Simulation summary

DFT (PBEsol) run on Mg2 O6 Sb1 Y1 (R3), sheared by +1.2% between the [0001] and [1-100] axes finished: calculated band-gap energy = 3.35 eV
HSE06+D3 run on As2 Bi4 Se3 (P-3m1), uniaxial [1-100] strain of -1.5% finished: calculated smallest direct gap = 0.747 eV, total energy per atom referenced to zero strain = 1.804 meV per atom, σ (uniaxial, tension positive) = -1.274 GPa
rVV10 run on Fe2CrCSn (P4/mmm), -1% biaxial strain in the (001) plane finished: magnetization M = 0.68 μ_B/atom
r2SCAN meta-GGA run on anticotunnite magnesium silicide, at 4 GPa finished: cell parameter a = 6.830 Å, b = 4.104 Å, unit cell dimension c = 7.850 Å, crystallographic density Dx = 2.315 g/cc, average nearest-neighbour interatomic distance = 2.638 Å, smallest first-neighbour distance of silicon = 2.582 Å [measured: Mg2Si (cubic, Fm-3m) at ambient pressure: density = 1.94 g/cm³ (298 K)]
r2SCAN meta-GGA run on Pd1 Ta4 V1 (Amm2), +3% strain along the [100] axis, no transverse cell relaxation finished: DOS near EF (about ±0.2 eV) = 0.909 states/eV per atom, σ (uniaxial, tension positive) = 7.848 GPa
DFT (PBEsol) run on Ge1 In1 Ti2 (P4/mmm) finished: lowest q = 0 optical phonon frequency ν_opt (minus sign if imaginary) = 98.88 cm-1
WC run on Co3 Mo1 Pt4 (I4/mmm) (remark: doubtful: it includes the strain energy of another functional's geometry) finished: formation energy from the elements = -0.11 eV/atom
PET-OMat-S (machine-learned potential) run on C40 niobium disilicide (P6_222), biaxially strained by +3% in the (10-10) plane finished: total energy per atom referenced to zero strain = 30.87 meV per atom, avg. in-plane stress (+ = tension) = 10.60 GPa
r2SCAN meta-GGA run on Br6 Cs2 Hg1 Pd1 (I4/mmm), uniaxial [100] strain of -3% finished: mean atomic volume = 34.5 Å3/atom
CHGNet 0.3.0 (machine-learned potential) run on As3 Mo2 (C2/m), uniaxial [001] strain of +1% finished: mean atomic volume = 17.7 Å3/atom
rigid-ion Morse (force field) run on ZrTiO4 (P-421m), +1% uniaxial strain along [001] finished: total energy per atom referenced to zero strain = 1.471 meV per atom, σ (uniaxial, tension positive) = 4.038 GPa
HSE12 run on Ba1 Ge1 Hg1 Sr1 (F-43m) finished: calculated band-gap energy = 0.26 eV
HSE06 hybrid DFT run on Al1 Co3 Ge2 Ti2 W1 (Pm) finished: calculated band-gap energy = 0.00 eV
LDA+U run on Co1 Gd1 Pb5 (P4/mmm) finished: DOS near EF (about ±0.2 eV) = 0.663 states/eV per atom, spin polarisation near the Fermi level = -0.62 %, largest local magnetic moment (spin contribution) = 6.950 μB
B1WC run on O1 Se1 Sn1 (P3_1), biaxially strained by +0.5% in the (0001) plane finished: calculated smallest direct gap = 2.291 eV
r2SCAN meta-GGA run on Fe1 Ga1 O4 (I4_1md), biaxially strained by -0.8% in the (001) plane finished: cell parameter a = 6.216 Å, unit cell dimension c = 5.820 Å, crystallographic density Dx = 5.599 g/cc, average nearest-neighbour interatomic distance = 1.826 Å, smallest first-neighbour distance of gallium = 1.904 Å, d_max from Ga to its first coordination shell = 1.959 Å
DFT-LDA run on CoSbS3 (C2/m) finished: mean atomic volume = 18.7 Å3/atom
HSE06 hybrid DFT run on Cr1 O6 Rb1 Te1 (P312), at 5 GPa finished: calculated band-gap energy = 2.52 eV
r2SCAN meta-GGA run on S7 Y2 Zr2 (Fd-3m) finished: mean atomic volume = 23.5 Å3/atom
r2SCAN meta-GGA run on Hf1 O3 Zn1 (R-3) finished: mean atomic volume = 11.5 Å3/atom
MN12-SX run on Cr1 Ir1 Te1 (Cmcm), at 6 GPa finished: DOS near EF (about ±0.2 eV) = 0.194 states/eV per atom
vdW-DF2 run on La3AuO6 (P2/m) finished: calculated band-gap energy = 1.32 eV
PET-OMat-S (machine-learned potential) run on Co3 Ir3 Nb2 (P-6m2) finished: C44 = 105.4 GPa, νH = 0.284, polycrystalline longitudinal elastic wave velocity vl = 5.467 km/s, shear sound speed (polycrystalline) = 3.004 km/s, θD from elastic constants = 414.9 K
r2SCAN meta-GGA run on Ti2ZrTaW4Si4 (Amm2) finished: DOS near EF (about ±0.4 eV) = 0.663 states/eV per atom, polycrystalline shear modulus in the Voigt-Reuss-Hill approximation = 121.6 GPa, Young's modulus (Voigt–Reuss–Hill average) = 308.9 GPa, νH = 0.270, polycrystalline longitudinal elastic wave velocity vl = 5.908 km/s, shear sound speed (polycrystalline) = 3.319 km/s